amorphous 1:3:2 indium-gallium-zinc oxide, O atom (bonded to 1 In and 3 Zn; 3.31 Å from the defect) at an O vacancy holding one H (charge -1; as H on metal; the missing O was bonded to 2 In, 1 Ga and 1 Zn; nearest metals Ga at 1.8 Å, In at 1.9 Å, Zn at 2.6 Å, In at 3.0 Å and Ga at 3.6 Å) by r2SCAN (remark: such values missed their lab check; a learned potential made the glass; it may ionize in a larger cell; metals trap two of the electrons, and in HSE06 such forms are almost never as stable as charge +1) → quadrupole coupling C_Q of ¹⁷O -3.18 MHz, field-gradient asymmetry η 0.23
low-density a-InGaZnO₄ (ρ = 4.75 g/cm³), O atom (bonded to 1 Ga and 3 Zn; 3.41 Å from the defect) at interstitial H (charge -1; as H on metal; nearest metals In at 1.7 Å, Zn at 2.8 Å, Ga at 3.6 Å and Ga at 3.8 Å) by LAK on r2SCAN geometries (remark: such values missed their lab check; a learned potential made the glass; usually not the lowest form at this charge) → quadrupole coupling C_Q of ¹⁷O 3.10 MHz
amorphous 1:1:4 indium-gallium-zinc oxide, O atom (bonded to 4 Zn; 3.34 Å from the defect) at interstitial H (charge -1; as a hydroxyl; nearest metals Zn at 2.2 Å, Zn at 2.4 Å, Zn at 2.4 Å, Ga at 2.6 Å and In at 2.9 Å) by r2SCAN (remark: such values missed their lab check; a learned potential made the glass; it may ionize in a larger cell; metals trap two of the electrons, and in HSE06 such forms are almost never as stable as charge +1) → quadrupole coupling C_Q of ¹⁷O -1.23 MHz, field-gradient asymmetry η 0.63
amorphous 3:1:2 indium-gallium-zinc oxide, O atom (bonded to 2 In, 1 Ga and 1 Zn; to 2 In and 1 Ga without the defect; 3.28 Å from the defect) at interstitial H (charge +1; as a hydroxyl; nearest metals Zn at 2.3 Å, Zn at 2.3 Å, In at 2.6 Å, In at 2.9 Å and In at 3.0 Å) by HSE06 on r2SCAN geometries (remark: such values missed their lab check; a learned potential made the glass) → quadrupole coupling C_Q of ¹⁷O 2.20 MHz